Simulation summary

substitutional Cl at the Al site of the Σ5 (310)[001] symmetric tilt grain boundary in CsCl-type RhAl, on an Al site at a distance of 0.7 Å from the grain boundary plane, 1 solute atom per 0.84 nm² of boundary by DFT-r2SCAN (remark: not checked against measurements; the solute relaxes over 1 Å off that site) -> segregation energy from a substitutional site in bulk RhAl (negative if bound) -2.34 eV